1. HfPdBi (P-62m): r2SCAN meta-GGA density of states N(E) averaged over approximately E_F ± 0.4 eV 0.607 states/eV per atom